Simulation summary

r2SCAN+rVV10 predicts that the ligand transfer F* + SiHCl(CH3)2 → Cl* + SiHF(CH3)2, which hands Cl to a top Zr atom (originally bonded to 6 F) on beta-ZrF4 (100) (1.54 nm² cell) has a Cl-Zr distance of the newly formed bond in the product of 2.32 angstrom.